Calculated properties

## Al2S2Te in I41md
GGA-PBEsol results
bulk modulus: 28 GPa

## AuCuPd2Sc2 in #38
PET-MAD-S 1.6 (machine-learned potential) results
bulk modulus: 107 GPa

## Co3RhPd in #65
PET-OMat-S (machine-learned potential) results
bulk modulus: 177 GPa

## half-Heusler CaLiP in #216
DFT-LDA results
bulk modulus: 47 GPa

## BeAu2SiTe4 in I-4
PET-OMat-S (machine-learned potential) results
bulk modulus: 52 GPa

## CdFeRhSc in #216
GGA-PBEsol results
bulk modulus: 130 GPa

## RhCaGeSi2 in #107
GGA-PBEsol results
bulk modulus: 105 GPa

## IrPt3Rh4 in R-3m
MACE-MPA-0 (machine-learned potential) results
bulk modulus: 281 GPa